When cyclo[C(CH2CH3)(SiCl)CHCHCHCH]* → EtCp* + SiCl* on Si-terminated NiSi2(111) is calculated with rev-vdW-DF2 (remark: this method missed its lab check; no saddle, as the path falls straight to the products), the barrier along the proposed path, relative to the adsorbed reactant is 0.38 eV.

When an interstitial O2 molecule in amorphous In-Ga-Zn oxide (In:Ga:Zn = 1:3:6) (at a site beside a void where it rests at charge 0 as a triplet O2 molecule, with O bonded to no metal, and O bonded to no metal) is calculated with HISS (remark: a learned potential made the glass; not checked against measurements, and a related check on crystals missed; one site in one model), the effective correlation energy U is -0.31 eV.

We ran ωB97M(2)//PBE0-D3(BJ) on the gas-phase reaction SiH3(NSi2H6) + HF → SiH3F + disilazane (NSi2H6: disilylamido) (remark: not checked against measurements; the barrier from the reactants' complex may be much higher) and found that its enthalpy of activation at 298 K (one step, relative to separated reactants) is 61.2 kJ/mol.

When a Zn atom (bonded to 4 O; 3.94 Å from the defect) at interstitial H (charge -1; as H on metal; nearest metals In at 1.8 Å, In at 1.9 Å, Zn at 2.2 Å, Zn at 2.9 Å and Zn at 3.2 Å) in amorphous In-Ga-Zn oxide (In:Ga:Zn = 1:1:2) is calculated with DFT (r2SCAN) (remark: such values missed their lab check; a learned potential made the glass; usually not the lowest form at this charge; includes a lasting rearrangement of the glass), the electric quadrupole interaction constant C_Q(⁶⁷Zn) is 17.5 MHz and the quadrupolar asymmetry parameter ηQ is 0.30.

We ran DFT (PBEsol) on perovskite SrTiO3 with 2 Ta for Ti and 1 Sr vacancy in 4 formula units (lowest arrangement found, stress-free, space group C2) (remark: not checked against measurements) and found that its theoretical VBM–CBM gap is 2.13 eV.

We ran HSE06 on r2SCAN geometries on an O atom (neighbours Ga at 1.85 Å (which has 4 O), Ga at 1.86 Å (3 O), In at 2.19 Å (5 O); 2.88 Å from the defect) at an O vacancy (charge +1; the missing O was bonded to 3 Ga; nearest metals Ga at 1.8 Å, Ga at 2.0 Å, Ga at 2.5 Å, In at 3.4 Å and Ga at 3.9 Å) in a-In-Ga-O (cation ratio In:Ga = 1:1) (remark: a learned potential made the glass; it may ionize in a larger cell; this form is never the stable one in HSE06) and found that its local s spin magnetization inside the PAW sphere is 0.011 electrons and its on-site p spin magnetisation within the PAW radius is 0.037 electrons.

We ran r2SCAN+rVV10 on the reaction C=C + H2O → C(OH)-CH of one molecule with one C=C bond in a-C:H network whose H atomic fraction is 36% (represented by C96H54) (at one 1.34 Å bond picked as typical, with the attacked C bonded to 1 H and 2 C, and the double bond's other C to 3 C at angles of 117° and 126° to the bond) (remark: barely checked against measurements; the glass is a bond-switching model; probably about 0.2 eV too low, to judge by coupled cluster on molecules) and found that its E(TS) − E(free molecule) − E(empty glass) is 2.58 eV and its reaction barrier measured from the molecule's most stable state beside the bond is 2.33 eV.

When the reaction [C4H10O3P]H* + HfI4 → [C4H10O3P]HfI3* + HI at a full inhibitor layer of butylphosphonic acid (bound by BuPO3H2 + OH* → PC4H10O3* + H2O; 3.3 per nm²) on a-HfO2 slab with 6.7 surface OH per nm² (1.19 nm² supercell, gas pressure 10 Pa) is calculated with transition-state theory on optB88-vdW//r2SCAN+rVV10 (remark: not checked against measurements; one patch of a glass that a learned potential made; with estimated vibrations), the Arrhenius-form activation energy for release of the gaseous product from the surface at 250 °C is 0.51 eV and the log10(k_des/s⁻¹) of the gaseous product at 250 °C is 10.5.

When a surface Si atom (bonded to 3 Si, and to Ga of the adsorbate; 0.2 Å below the adsorbate-free surface's top heavy atom) beside intact adsorbed GaEt3 on pristine p(2×2)-reconstructed Si(100) with buckled dimers (θ = 0.85 nm⁻²) is calculated with HSE06 ΔSCF on r2SCAN+rVV10 geometries (remark: its lab check passed, but had no case like this; at best metastable, as a reacted form is lower), the Si 2p3/2 BE (vs. E_vac of the adsorbate-free surface, one-point calibration to experiment) is 103.93 eV and the XPS chemical shift of Si 2p3/2 from the substrate component is -0.36 eV.

When the reaction Co(Me-amd)2(g) → Co(s) + 2 CH3NC(CH3)NCH2(g) + H2(g) (Me-amd: N,N'-dimethylacetamidinate) is calculated with rev-vdW-DF2 (remark: this method missed its lab check, putting depositions too far uphill), the electronic energy change of the reaction, ΔE is 1.64 eV, the Gibbs free energy of reaction at 200 °C and 1 bar partial pressure of each gas is 0.07 eV, the Gibbs free energy of reaction at 300 °C and 1 bar partial pressure of each gas is -0.19 eV and the Gibbs free energy of reaction at 400 °C and 1 bar partial pressure of each gas is -0.45 eV.

We ran hybrid DFT (HSE06) on oxygen vacancy in amorphous In–Ga–Zn–O (In:Ga:Zn = 2:1:2) (remark: a learned potential made the glass; probably too shallow; leaves out levels buried in the valence band; some of its traps are shallow in r2SCAN, and may ionise in a larger cell) and found that its scatter (standard deviation) over sites of the occupied Kohn-Sham defect level, q = 0 is 0.37 eV.

When the reaction SiCl2OC(CH3)(CHC(CH3)(O))* → acac* + SiCl2* on Si-terminated IrSi(011) (axes b < a < c) (acac: acetylacetonate) is calculated with rev-vdW-DF2, the O–Si distance in the transition state, breaking bond is 2.47 angstrom, the ν_imag of the transition state (magnitude, slab frozen) is 119 cm^-1, the net QTAIM charge on the adsorbate in the transition state is -0.92 e and the zero-point energy contribution to the forward activation barrier is -0.04 eV.

We ran DFT (r2SCAN) on an O atom (bonded to 1 In and 2 Zn at 1.91 to 2.08 Å) in amorphous InGaZnO4 of low density (4.75 g/cm³) (defect-free, quenched sample 8) (remark: such values missed their lab check; a learned potential made the glass) and found that its ¹⁷O quadrupolar coupling constant C_Q is 6.05 MHz and its quadrupolar asymmetry parameter ηQ is 0.41.

We ran HSE06 on r2SCAN+rVV10 geometries on a vacancy of O at the 180° domain wall on (010) in polar orthorhombic (Pca21) Hf0.5Zr0.5O2 (with the tetragonal pattern reversed and the polar layers in register, which is locally Pbca, cations ordered in planes that alternate along c, charge 0, defect at (0.25, 0.75, 0.25) of the non-polar parent's cell, 3-fold O site, one defect per 53 Å² of wall) (remark: not checked against measurements) and found that its binding energy of the defect to the domain wall, positive for attraction is 0.010 eV and its absolute energy difference between the two domains is 0.001 eV.

We ran r2SCAN+rVV10//rev-vdW-DF2 on Hf(CH3)Cp adsorbed on Si-terminated HfSi(210) (axes b < c < a) (remark: the same calculation in rev-vdW-DF2 missed its lab check) and found that its E_form (ref. Hf(s), CH4(g), H2(g)) is 4.40 eV.

We ran r2SCAN+rVV10 in VASP on CoCp(CO)2 adsorbed on bare Ge(100), with buckled dimers (p(2×2)) (molecularly adsorbed at 0.78 per nm²) (remark: this method missed its lab check) and found that its adsorption energy, defined as E(adsorbate/surface) − E(surface) − E(free adsorbate) is -1.35 eV.